Calculated properties

r2SCAN+rVV10 gives Al2CuSe4 (space group R-3m) (remark: doubtful: it includes the strain energy of another functional's geometry) a formation energy of -0.71 eV/atom.

PET-OMAD-S (machine-learned potential) gives Li3TaSe4 (space group I-42m) a formation energy of -0.96 eV/atom.

TM gives ordered Mg0.5Hg0.5Se (space group I-42d) a formation energy of -0.68 eV/atom.

r2SCAN gives In3ZnCo4 (space group P4/mmm) a formation energy of 0.22 eV/atom.